Simulation summary

clean (2 × 1) Si(001) surface, band of the symmetric stretch of H bonded to two Si (one mode per cell) at the reacting site after the step Si2H6(g) → Si2H5* + H* (at the two atoms of one dimer (bare Si and bare Ge)), 2.4 nm² cell
functional: rev-vdW-DF2
remark: the product may have lower forms
harmonic vibrational frequency: 943 1/cm

OH-terminated α-cristobalite SiO2(101) with 4.9 single Si-OH groups per nm², band of the rock of CH3 bonded to C (mixed with the wag of CH2 bonded to C and Si; C-C stretch of CH2 bonded to C and Si; the higher in wavenumber of 2 such; one mode per cell) at the reacting site after the step O-H* + Si(nPr)Cl3 → O-Si(nPr)Cl2* + HCl, 1.6 nm² cell
functional: DFT-PBEsol
remark: such values missed their lab check in r2SCAN+rVV10; the product may have lower forms
harmonic vibrational frequency: 1056 1/cm